Computed values

Compound; Space group; Theory; Density of electronic states g(E) within roughly 0.4 eV on either side of the Fermi level [states/eV per atom]
ordered InP0.5Sb0.5; #156; DFT-PBEsol; 0.075